HSE06 on r²SCAN+rVV10 geometries predicts that perovskite SrTiO3 with 4 Sr replaced by Nd and 4 Ti by Al in a supercell of 8 formula units (disorder modeled by one quasirandom supercell at zero stress) (remark: not checked against measurements; the frozen 4f shell biases this method) has a ΔE vs. 0.5 SrTiO3 (perovskite) + 0.5 NdAlO3 (perovskite) of 106.9 meV per formula unit.